Relaxed structures from a DFT study of W at the Σ17 (410)[001] symmetric tilt grain boundary in fcc Cu

They can include metastable forms and reference structures, such as a clean host or a free molecule. Learned potentials proposed many of the starting structures, and made any amorphous part.

A slab (Cu161W, net moment 1.8 μB), relaxed in r2SCAN with the first 27 atoms held:
162
Lattice="5.3635 -7.3714 0 5.3635 7.3714 0 0 0 35.94" pbc="T T F"
Cu 3.577 -2.036 16.774
Cu 7.152 -2.036 16.774
Cu 5.364 5.335 16.774
Cu 1.789 -0.191 17.088
Cu 5.364 -0.191 17.088
Cu 8.94 -0.191 17.088
Cu 5.364 -5.777 17.466
Cu 3.577 1.594 17.466
Cu 7.152 1.594 17.466
Cu 3.577 -4.198 18.611
Cu 7.152 -4.198 18.611
Cu 1.789 -2.352 18.621
Cu 5.364 -2.352 18.621
Cu 8.94 -2.352 18.621
Cu 3.577 -0.542 18.62
Cu 7.152 -0.542 18.62
Cu 5.364 3.173 18.611
Cu 5.364 6.829 18.62
Cu 5.364 -5.769 19.77
Cu 3.577 1.602 19.77
Cu 7.152 1.602 19.77
Cu 1.789 -0.186 20.148
Cu 5.364 -0.186 20.148
Cu 8.94 -0.186 20.148
Cu 3.577 -2.028 20.471
Cu 7.152 -2.028 20.471
Cu 5.364 5.343 20.471
Cu 3.597 0.687 6.449
Cu 7.149 0.685 6.45
Cu 5.373 -6.54 6.457
Cu 1.865 2.407 6.827
Cu 5.374 2.4 6.844
Cu 8.88 2.403 6.829
W 5.369 -3.225 7.139
Cu 3.594 4.146 7.229
Cu 7.153 4.143 7.231
Cu 3.542 -1.498 7.598
Cu 7.201 -1.5 7.599
Cu 5.375 5.885 7.604
Cu 1.782 0.215 8.031
Cu 5.372 0.156 8.012
Cu 8.963 0.211 8.032
Cu 3.606 1.969 8.523
Cu 7.14 1.967 8.524
Cu 5.374 -5.373 8.551
Cu 7.176 -3.643 8.947
Cu 5.372 3.733 8.93
Cu 3.569 -3.644 8.95
Cu 1.783 -1.912 9.365
Cu 5.373 -1.929 9.371
Cu 8.964 -1.911 9.366
Cu 3.586 -0.199 9.806
Cu 7.159 -0.2 9.806
Cu 5.374 7.179 9.809
Cu 1.81 1.531 10.244
Cu 5.372 1.526 10.242
Cu 8.937 1.53 10.245
Cu 5.374 -4.1 10.686
Cu 3.596 3.27 10.679
Cu 7.148 3.269 10.679
Cu 3.576 -2.366 11.112
Cu 7.17 -2.367 11.112
Cu 5.372 4.997 11.113
Cu 1.793 -0.633 11.543
Cu 8.952 -0.633 11.543
Cu 5.372 -0.636 11.552
Cu 5.371 -6.263 11.986
Cu 3.585 1.102 11.99
Cu 7.156 1.102 11.988
Cu 3.58 -4.537 12.417
Cu 7.161 -4.538 12.418
Cu 5.371 2.826 12.43
Cu 5.37 -2.81 12.839
Cu 3.585 4.562 12.841
Cu 7.154 4.563 12.842
Cu 3.579 -1.079 13.273
Cu 7.159 -1.077 13.273
Cu 5.369 6.296 13.274
Cu 1.793 0.666 13.717
Cu 5.368 0.665 13.722
Cu 8.943 0.667 13.715
Cu 5.368 -4.956 14.17
Cu 3.577 2.414 14.173
Cu 7.158 2.414 14.173
Cu 3.578 -3.24 14.589
Cu 7.155 -3.238 14.588
Cu 5.366 4.134 14.59
Cu 1.791 -1.537 15.008
Cu 5.367 -1.539 15.007
Cu 8.942 -1.536 15.008
Cu 5.365 -7.163 15.416
Cu 3.579 0.208 15.416
Cu 7.154 0.208 15.416
Cu 1.788 2.02 15.88
Cu 5.366 2.022 15.883
Cu 8.942 2.019 15.88
Cu 5.365 -3.648 16.42
Cu 3.577 3.723 16.421
Cu 7.153 3.723 16.421
Cu 5.365 -3.642 20.822
Cu 3.577 3.73 20.821
Cu 7.152 3.73 20.821
Cu 1.789 2.025 21.355
Cu 5.365 2.025 21.357
Cu 8.941 2.025 21.355
Cu 5.365 -7.158 21.818
Cu 3.577 0.213 21.819
Cu 7.152 0.214 21.819
Cu 1.789 -1.532 22.236
Cu 5.365 -1.532 22.237
Cu 8.94 -1.531 22.236
Cu 3.577 -3.233 22.648
Cu 7.152 -3.233 22.649
Cu 5.365 4.138 22.648
Cu 5.365 -4.95 23.064
Cu 3.577 2.421 23.063
Cu 7.154 2.421 23.063
Cu 1.791 0.673 23.514
Cu 5.367 0.674 23.515
Cu 8.943 0.674 23.514
Cu 3.58 -1.072 23.967
Cu 7.155 -1.072 23.967
Cu 5.368 6.3 23.967
Cu 5.369 -2.804 24.405
Cu 3.581 4.567 24.402
Cu 7.157 4.567 24.403
Cu 3.582 -4.525 24.816
Cu 7.157 -4.525 24.816
Cu 5.37 2.846 24.815
Cu 5.37 -6.253 25.243
Cu 3.582 1.119 25.242
Cu 7.158 1.119 25.242
Cu 1.794 -0.624 25.691
Cu 5.37 -0.624 25.691
Cu 8.946 -0.624 25.691
Cu 3.582 -2.36 26.141
Cu 7.159 -2.36 26.14
Cu 5.371 5.011 26.14
Cu 5.371 -4.079 26.574
Cu 3.583 3.293 26.572
Cu 7.158 3.293 26.573
Cu 1.794 1.574 26.98
Cu 5.37 1.575 26.98
Cu 8.945 1.574 26.98
Cu 3.582 -0.177 27.396
Cu 7.158 -0.177 27.396
Cu 5.37 7.194 27.397
Cu 1.794 -1.97 27.903
Cu 5.37 -1.97 27.902
Cu 8.946 -1.97 27.903
Cu 3.582 -3.679 28.322
Cu 7.159 -3.678 28.322
Cu 5.37 3.693 28.323
Cu 5.37 -5.402 28.679
Cu 3.582 1.969 28.678
Cu 7.157 1.969 28.678
Cu 1.795 0.255 29.067
Cu 5.371 0.255 29.067
Cu 8.946 0.255 29.068
Cu 3.582 -1.431 29.455
Cu 7.158 -1.431 29.455
Cu 5.37 5.94 29.456
